DFT results

cubic FeCo(110) on cubic LuPd(110)
functional: r²SCAN+rVV10
work of separation: 3.26 J/m²
shortest distance across: 2.51 Å
contact potential: 1.61 eV

F-43m AlAs(110) on Fm-3m CaO(100)
functional: r²SCAN+rVV10
work of separation: 0.75 J/m²
shortest distance across: 1.83 Å
interface dipole: 2.94 eV